DFT results

| formula | symmetry | method | result |
|---|---|---|---|
| Na2MgPt2O6 | C2/m | r2SCAN meta-GGA | mean Bader charge (Na) 0.88 e; mean Bader charge (Mg) 1.75 e; mean Bader charge (Pt) 1.53 e; mean Bader charge (O) -1.09 e |
| Y2CuIn3 | Cm | r2SCAN meta-GGA | nearest neighbours (Cu–In) 2.63 Å; nearest neighbours (Y–Cu) 3.19 Å; nearest neighbours (Y–In) 3.19 Å |
| Hf2Cr3Fe | C2/m | r2SCAN meta-GGA | mean spins with what they induce (Fe) 1.41 μB |
| Gd2AgAl3 | R-3m | r2SCAN meta-GGA | resistivity times mean free path along worst axis 24.9 ×10⁻¹⁶ Ω m² |
| RbCdInF6 | Imma | r2SCAN + spin-orbit coupling | valence spin splitting 0.00 meV; valence spin splitting coefficient α 0.00 eV Å; conduction spin splitting 0.00 meV; conduction spin splitting coefficient α 0.00 eV Å |
| Rb3(O2)2F | Immm | r2SCAN meta-GGA | magnetisation 0.14 T |
| Ni2Mn3Nb(PO4)6 | P1 | r2SCAN+U | electron effective mass 2.10 m_e |
| V3Co5 | Cmmm | r2SCAN meta-GGA | states at the Fermi level per eV per atom of its element (V 3d) 1.08; states at the Fermi level per eV per atom of its element (Co 3d) 0.59 |